First-principles data

tetragonal Mn₃Co₄Pt (space group P4̄m2) | DFT-PBEsol (remark: doubtful) | cell volume per atom 11.3 Å^3/atom
monoclinic ZrTi₂V₆ (space group C2/m), pressurized to 10 GPa | DFT (r2SCAN) | average DOS within approximately ±0.2 eV of the Fermi level 1.409 states/eV per atom
tetragonal YMn₂C₂ (space group I4/mmm), without spin polarization | DFT-PBEsol | calculated band gap E_g 0.00 eV
alpha-ThSi2-type LaSi2 (space group I41/amd) | TM | average DOS within approximately ±0.2 eV of the Fermi level 0.504 states/eV per atom
orthorhombic Co₃Zn₂B₂ (space group Cmmm), lattice parameters set to Co₃Al₂B₂ values | DFT-PBEsol | average DOS within approximately ±0.2 eV of the Fermi level 0.761 states/eV per atom | spin polarisation near the Fermi level -26.76 % | shear modulus (VRH average) 74.57 GPa | Young's modulus E in the Hill approximation 197.5 GPa | maximum site-projected spin moment 0.739 μ_B | Poisson's ratio (Hill) 0.325
hexagonal Sc₄SnC₂Se (space group P6̄m2) | optB86b-vdW | calculated band gap E_g 0.00 eV
rhombohedral COS (space group R3m) | r2SCAN+D3(BJ) | orientationally averaged effective hole mass (harmonic average) 3.583 m0
tetragonal Mn₅Ga₂Si (space group I4/mmm) | hybrid DFT (HSE06) | cell volume per atom 16.1 Å^3/atom
rhombohedral CsK₂Au₃Sb₂ (space group R3̄m) | OFR2 | orientationally averaged effective hole mass (harmonic average) 0.409 m0 | median ħω of optical transitions 2.868 eV
K2In (space group P6/mmm) | DFT-PBEsol | average DOS within approximately ±0.2 eV of the Fermi level 0.683 states/eV per atom | ⟨v_F⟩ 3.583 10⁵ m/s | shear modulus (VRH average) 4.28 GPa | Young's modulus E in the Hill approximation 11.22 GPa | C11 20.16 GPa | C12 10.57 GPa
Al3Se3S (space group R-3m) | SevenNet-0 (machine-learned potential) | C44 23.99 GPa | Poisson's ratio (Hill) 0.329 | longitudinal sound velocity v_l (polycrystalline) 5.155 km/s | S-wave velocity of the polycrystalline material 2.601 km/s | Debye characteristic temperature from elastic data 314.7 K
monoclinic InNbO₄ (space group Cc) | hybrid DFT (HSE06) | calculated density 6.175 g cm⁻³ | average nearest-neighbor distance 1.932 Å | cell parameter a 9.674 Å | unit-cell parameter b 10.39 Å | cell length c 7.512 Å | conventional unit cell angle β 129.3 deg
rhombohedral WO₂ (space group R3m) | r2SCAN+D3(BJ) | shear modulus (VRH average) 68.18 GPa | Young's modulus E in the Hill approximation 171.4 GPa | C11 565.2 GPa | C12 190.8 GPa | C13 13.45 GPa
tetragonal Co₄Cu₃ (space group I4/mmm) | DFT (LDA) | average DOS within approximately ±0.2 eV of the Fermi level 1.091 states/eV per atom | spin polarisation near the Fermi level -63.21 % | maximum site-projected spin moment 1.456 μ_B
monoclinic CdPbHg₄Se₂Te₄ (space group C2) | GW (G₀W₀@PBEsol) | calculated band gap E_g 1.78 eV
tetragonal GdAgS₂ (space group I4₁md) | DFT-PBEsol | maximum site-projected spin moment 6.746 μ_B | orientationally averaged effective hole mass (harmonic average) 0.551 m0
monoclinic In₃Al₅PAs₇ (space group Pm) | SCAN+rVV10 | electron band mass 0.11 m0
orthorhombic GeH₃Cl (space group Cmc2₁), pressurized to 4 GPa | MGGAC | calculated band gap E_g 5.69 eV
Mg6SnAl (space group P4/mmm) | DFT (LDA) | bulk elastic modulus 52 GPa
cubic Zr₃Ni (space group Pm3̄n) | EAM (force field) | bulk elastic modulus 104 GPa
SC16 GaAs (space group Pa-3) | GFN1-xTB (tight binding) | bulk elastic modulus 54 GPa [measured: GaAs (cubic, F-43m): bulk modulus 75 GPa]
W (space group P63/mmc) | EAM (force field) | ΔE relative to Pm3̄n 1.85 meV atom⁻¹
monoclinic Pt₂AgNiSi₄ (space group Pm), +3% (001) biaxial strain | DFT (r2SCAN) | calculated band gap E_g 0.00 eV
tetragonal CaCo₂As₂ (space group I4/mmm) | r2SCAN+rVV10 | cell volume per atom 16.0 Å^3/atom